At the r2SCAN on r2SCAN+rVV10 geometries level, reacted AlMeCl2 (inserted into a surface bond) on TiSi2(001) (Strukturbericht C54, clean surface) (adsorbed at a surface density of 0.64 × 10¹⁴ per cm²) (remark: the thin slab distorts; the surface is metastable, as it has a lower form; other products may be lower) shows a work function of the adsorbate-covered surface of 4.06 eV.
According to r2SCAN on r2SCAN+rVV10 geometries, the adsorbed product of the step NH2* → NH* + H* (earlier: NH2 is adsorbed alone) on bare Rh(111) (coverage 1.01 per nm²) (remark: the product may have lower forms) has a work function of the adsorbate-covered surface of 4.86 eV.
According to r2SCAN on r2SCAN+rVV10 geometries, intact adsorbed SiH3(NMe2) on O(2×1)/Mo(110) with threefold-hollow adsorption at θ_O = 0.5 (adsorbed at a surface density of 0.89 × 10¹⁴ per cm²) (remark: at best metastable, as a reacted form is lower) has a work function of the adsorbate-covered surface of 4.28 eV.
According to r2SCAN on r2SCAN+rVV10 geometries, reacted H2S (split into S (on Ta) and 2 × H (on Ta)) on bare (110)-oriented tantalum surface (adsorbed at a surface density of 0.81 × 10¹⁴ per cm²) (remark: other products may be lower) has a work function of the adsorbate-covered surface of 4.87 eV.
According to r2SCAN on r2SCAN+rVV10 geometries, intact adsorbed SiCl2 on Ir(111), with a quarter layer of O in fcc hollows (2×2) (coverage 0.98 per nm²) (remark: a bond of the surface opens) has a work function of the adsorbate-covered surface of 5.87 eV.
At the r2SCAN on r2SCAN+rVV10 geometries level, reacted MoO2Cl2 (split into ClMoO2 (on Ni) and Cl (on Ni)) on bare (111)-oriented nickel surface (adsorbed at a surface density of 1.20 × 10¹⁴ per cm²) (remark: other products may be lower) shows a work function of the adsorbate-covered surface of 5.19 eV.
At the r2SCAN on r2SCAN+rVV10 geometries level, intact adsorbed Pt(MeCp)Me3 on clean, distorted cubic TaN(100) surface (adsorbed at a surface density of 0.65 × 10¹⁴ per cm²) (remark: the thin slab distorts; the surface is metastable, as it has a lower form; partly dissociated, with a bond stretched by over 18%) shows a work function of the adsorbate-covered surface of 3.27 eV.
At the r2SCAN on r2SCAN+rVV10 geometries level, intact adsorbed HfCp2Cl2 on bare Ru(0001) (coverage 0.99 per nm²) (remark: partly dissociated, with a bond stretched by over 18%) shows a work function of the adsorbate-covered surface of 3.84 eV.
According to r2SCAN on r2SCAN+rVV10 geometries, adsorbed MgCp2 (with a ligand detached from its metal) on pristine NiAl(110) (adsorbed at a surface density of 1.08 × 10¹⁴ per cm²) (remark: partly dissociated, with a bond stretched by over 18%) has a work function of the adsorbate-covered surface of 4.29 eV.
According to r2SCAN on r2SCAN+rVV10 geometries, the adsorbed product of the step TiCl4 → TiCl3* + Cl* on bare (110)-oriented tungsten surface (adsorbed at a surface density of 0.88 × 10¹⁴ per cm²) (remark: the product may have lower forms) has a work function of the adsorbate-covered surface of 4.97 eV.
At the r2SCAN on r2SCAN+rVV10 geometries level, the adsorbed product of the step B2H6 → H* + B2H5* (B2H6 dissociates at its B-H bond) on bare (111)-oriented aluminum surface (adsorbed at a surface density of 0.91 × 10¹⁴ per cm²) (remark: the product may have lower forms) shows a work function of the adsorbate-covered surface of 4.25 eV.
According to r2SCAN on r2SCAN+rVV10 geometries, the adsorbed product of the step NH3 → NH2* + H* (NH3 dissociates at a bond to H) on bare Co(0001) (coverage 1.19 per nm²) (remark: the product may have lower forms) has a work function of the adsorbate-covered surface of 4.50 eV.